Calculated properties

PBEsol run on orthorhombic MgAgAsO4 (Cmcm, no. 63) (remark: doubtful) finished: harmonic average of the effective mass of holes over crystal directions = 2.378 mₑ
r²SCAN+D4 run on Sr2Ag2AsPO8 (Amm2) finished: harmonic average of the effective mass of holes over crystal directions = 1.735 mₑ, highest Gamma-point phonon wavenumber of the calculated cell = 1024 1/cm, SrAgAsO4–SrAgPO4 mixing energy (Cmcm endmembers as reference) = 3.457 meV per atom
r2SCAN run on tetragonal K2MgI4 (I4/mmm, no. 139) (remark: doubtful: two programs disagree under PBEsol) finished: harmonic average of the effective mass of holes over crystal directions = 1.266 mₑ
r2SCAN run on NaCdPS4 (I-4) finished: harmonic average of the effective mass of holes over crystal directions = 1.704 mₑ
r2SCAN run on Li4ZnN2 (R-3m) finished: harmonic average of the effective mass of holes over crystal directions = 1.218 mₑ
PBEsol run on orthorhombic Na3Sr2CaAsSb2 (Amm2, no. 38) finished: harmonic average of the effective mass of holes over crystal directions = 0.233 mₑ, shear modulus (VRH average) = 24.70 GPa, isotropic Young's modulus in the Voigt–Reuss–Hill (VRH) scheme = 59.64 GPa, highest Gamma-point phonon wavenumber of the calculated cell = 213.0 1/cm, Na3Sr3AsSb2–Na3Ca3AsSb2 mixing energy (P-62m endmembers as reference) = 1.278 meV per atom, isotropic Poisson ratio (VRH) = 0.207
r²SCAN+D3(BJ) run on monoclinic Ag2HfBr2Cl4 (C2/m, no. 12) (remark: doubtful) finished: harmonic average of the effective mass of holes over crystal directions = 1.559 mₑ
r²SCAN+D3(BJ)-ATM run on KScTe2 (R-3m) finished: harmonic average of the effective mass of holes over crystal directions = 0.308 mₑ
optPBE-vdW run on orthorhombic MgSbAs (Pna2_1, no. 33) finished: harmonic average of the effective mass of holes over crystal directions = 0.525 mₑ, shear modulus (VRH average) = 14.36 GPa, isotropic Young's modulus in the Voigt–Reuss–Hill (VRH) scheme = 38.03 GPa, highest Gamma-point phonon wavenumber of the calculated cell = 292.4 1/cm, MgSb2–MgAs2 mixing energy (Pna21 endmembers as reference) = 7.210 meV per atom, isotropic Poisson ratio (VRH) = 0.324
r²SCAN+D3(BJ)-ATM run on rhombohedral Ba3La4S9 (R3, no. 146) (remark: doubtful) finished: harmonic average of the effective mass of holes over crystal directions = 1.199 mₑ
r2SCAN run on hexagonal ordered Hg0.5Cd0.5S0.5Se0.5 (P6_3mc, no. 186) (remark: doubtful: the gap is so narrow that the bands may be inverted) finished: harmonic average of the effective mass of holes over crystal directions = 0.085 mₑ
AM05 run on monoclinic PbMg2SeTe2 (Cm, no. 8) finished: harmonic average of the effective mass of holes over crystal directions = 0.644 mₑ
MVS run on tetragonal KNaLiVS4 (I-4, no. 82) finished: harmonic average of the effective mass of holes over crystal directions = 1.267 mₑ
PBEsol+U+D4 run on tetragonal CaCu2SiS4 (I-42m, no. 121) finished: harmonic average of the effective mass of holes over crystal directions = 0.720 mₑ, shear modulus (VRH average) = 15.13 GPa, isotropic Young's modulus in the Voigt–Reuss–Hill (VRH) scheme = 42.04 GPa, elastic constant C11 = 118.2 GPa, elastic constant C12 = 79.62 GPa
PBEsol+SOC run on La2CF2 (P-3m1) finished: harmonic average of the effective mass of holes over crystal directions = 2.201 mₑ
LAK run on orthorhombic Sr2CdP2 (Cmc2_1, no. 36) finished: harmonic average of the effective mass of holes over crystal directions = 0.442 mₑ
r2SCAN run on rhombohedral HgGa4P4S (R3m, no. 160) finished: harmonic average of the effective mass of holes over crystal directions = 0.241 mₑ
r2SCAN run on monoclinic ordered Sn0.25Ge0.5Si0.25O2 (P2/m, no. 10) finished: harmonic average of the effective mass of holes over crystal directions = 1.413 mₑ
r2SCAN run on tetragonal ordered AlAs0.875Sb0.125 (P-4m2, no. 115) (remark: doubtful) finished: harmonic average of the effective mass of holes over crystal directions = 0.276 mₑ
optB88-vdW run on trigonal Zr2SnPtS8 (P3m1, no. 156) finished: harmonic average of the effective mass of holes over crystal directions = 1.811 mₑ
LDA run on BaSrCdB2O6 (Cm) (remark: doubtful) finished: harmonic average of the effective mass of holes over crystal directions = 1.304 mₑ
HSE06+D3(BJ) run on trigonal ordered InSn0.5Ge0.5Te3 (P31m, no. 157) finished: harmonic average of the effective mass of holes over crystal directions = 0.357 mₑ, shear modulus (VRH average) = 17.83 GPa, isotropic Young's modulus in the Voigt–Reuss–Hill (VRH) scheme = 45.54 GPa, highest Gamma-point phonon wavenumber of the calculated cell = 265.1 1/cm, InGeTe3–InSnTe3 mixing energy (P-31m endmembers as reference) = 2.512 meV per atom, isotropic Poisson ratio (VRH) = 0.277
LDA run on monoclinic LuScSi2O7 (C2, no. 5) finished: harmonic average of the effective mass of holes over crystal directions = 2.829 mₑ
LDA run on Hf2PtS4Se2 (P3m1) finished: harmonic average of the effective mass of holes over crystal directions = 1.162 mₑ